DFT results

With PBEsol on HSE06 geometries, we obtain for a vacancy of Zn in wurtzite ZnO (P63mc) (charge +1, spin 3/2, about C3v symmetry) a net spin on all the O atoms of 2.60 electrons and a net spin on all the Zn atoms of 0.40 electrons.
Calculations on interstitial O next to interstitial O in monoclinic ZrO2 (P21/c) (charge +1, spin 1/2, about C1 symmetry) with HSE06 hybrid DFT yield a net spin on all the O atoms of 1.03 electrons and a net spin on all the Zr atoms of -0.03 electrons.